ordered TaAs0.5P0.5 (Imm2, No. 44) | DFT-PBEsol | density of states within about 0.2 eV of the Fermi level: 0.134 states/eV per atom
LiTiO2(100) slab (I4_1/amd, No. 141), 10.2 Å film | DFT-PBEsol | density of states within about 0.2 eV of the Fermi level: 0.375 states/eV per atom